| Compound | Space group | Case | Method | Remark | Result |
|---|---|---|---|---|---|
| gas-phase ion-pair formation e⁻ + RhMeF → RhF⁻ + CH3⁺ + e⁻ | - | - | r²SCAN-D4//ωB97X-D3(BJ) | not checked against measurements; a ground state's spin is unsure; an electronic state is unsure | Eth (thermochemical, 0 K) 11.00 eV |
| o-HfO2 | Pca21, #29 | N_O, Wyckoff 4a site, coordinated by 3 Hf and 1 O, mean neighbour distance 2.21 Å | HSE06 | a charge may not be stable; an unsure finite-size correction; the carriers may be the host's own; the host's gap may be too narrow; not checked against measurements | (+5/+4) level relative to the valence band maximum 0.06 eV; (+5/+4) level's depth below the conduction band minimum 6.01 eV |
| an adlayer of Al(CH3) on Al-terminated Al3Ti(110) | - | 1.4 nm² cell | rev-vdW-DF2 | at best metastable in rev-vdW-DF2 | φ (coverage 12.1 nm⁻²) 3.99 eV; φ (coverage 12.9 nm⁻²) 4.24 eV; mean Bader partial charge summed over each adsorbate, at 12.9 adsorbates per square nanometer -0.08 e |
| SnCl(OH)⁺ + OH + 2e⁻ channel in electron ionization of gas-phase SnCl(OH)2 | - | - | PBE0-D3(BJ)//ωB97X-D3(BJ) | not checked against measurements | Eth (thermochemical, 0 K) 11.41 eV |
| Al2MgO4 | Fd-3m, #227 | (311) cleavage, spinel structure | r2SCAN | this method missed its lab check; may depend on the slab's thickness; leaves out plastic flow and lattice trapping | minimum Griffith mode-I fracture toughness over crack-front directions 1.08 MPa m^0.5; ideally brittle (Griffith) mode I toughness, maximised over crack front orientation 1.13 MPa m^0.5 |
| amorphous SiO2 with 4.1 OH per nm² | - | O atom (in a molecule with no bond to the surface; bonded to H and C; donating an H bond to O) of intact adsorbed hexafluoroacetylacetone (enol), coverage 0.69 per nm² | HSE06 ΔSCF on r²SCAN+rVV10 geometries | its lab check passed, but had no case like this; one small patch, and a learned potential made the glass; the surface is metastable, as it has a lower form | O 1s core ionization energy (relative to the vacuum level of the surface with no adsorbate, calibrated using one experimental peak) 539.96 eV; O 1s core-level shift with respect to the substrate line 1.79 eV |
| surface dissociation step O2(ad) → 2 O(ad) on iridium(111) with a pre-existing oxygen coverage of 9.7 atoms per nm² | - | lateral cell area: 1.03 nm² | RPBE//rev-vdW-DF2 | the layer rearranges into a higher form than its reference, and a lower one may exist; the barrier may be too high, as the path starts above the reactants' lowest state; the search may have missed a lower arrangement of the layer; the reactant is unbound in this method, so this means little | forward barrier Ea,fwd, referenced to the adsorbed reactant 0.47 eV |
| Al(C2H5)3 adsorbed on the mixed aluminum/nickel-terminated (110) face of NiAl already covered with 5.3 C2H5 species per square nanometer | - | lateral cell area: 0.94 nm² | rev-vdW-DF2 | this method missed its lab check on clean surfaces; the layer rearranges into a lower form than its reference; an adsorbed state may be short-lived | adsorption energy E_ads (negative = bound) -0.65 eV |